First-principles data

At the r²SCAN molecular dynamics level, the recoil ejection of SiF from the surface of (2×1)-reconstructed silicon (100) surface with one fluorine atom bonded to each dimer atom (SiF group with 3 Si–Si bonds to the solid and its Si at 1.51 Å below the outermost atom, launched as a whole with 8.553 eV along the outward normal, 1.18 nm² surface cell, T = 0 K, single trajectory) shows a kinetic energy of SiF along the surface normal at t = 101.93 fs of 1.18 eV and a kinetic energy of SiF along the surface normal at t = 124.7 fs of 0.95 eV. According to r²SCAN molecular dynamics, the recoil ejection of SiF from the surface of β-Si3N4(0001) with 6.0 F and 6.0 NH per nm² (kick 25° from the outward normal at a random open azimuth to the group SiF as a whole, which has 3 Si-N bonds to the surface and whose Si lies 1.28 Å below the highest atom, 1.50 nm² cell at 0 K, one trajectory after a recoil of 21.89 eV) has a kinetic energy of SiF along the surface normal at t = 69.57 fs of 1.89 eV, a kinetic energy of SiF along the surface normal at t = 92.06 fs of 0.83 eV and a kinetic energy of SiF along the surface normal at t = 125.03 fs of 0.43 eV.